First-principles data

Formula, Space group, Theory, Result
Zn2PbSeS3, "Cm, monoclinic", DFT-LDA, mean atomic volume 22 A^3/atom
Pd3Hg, "I4/mmm, tetragonal", HSE06 hybrid DFT, lowest zone-center optical phonon frequency (negative if imaginary) 115.5 1/cm
CaTlSbBr3Cl3, "P1, triclinic", r²SCAN+SOC, formation energy from the elements -1.5 eV/atom
VTa4NbC6, "P3m1, trigonal", DFT (PBEsol), N(E) within ~0.4 eV of E_F 0.362 states/eV per atom; G_H 221.9 GPa; Hill Young's modulus E_H 544.8 GPa; elastic stiffness c11 616.8 GPa; elastic stiffness c12 171.1 GPa; elastic stiffness c13 215.2 GPa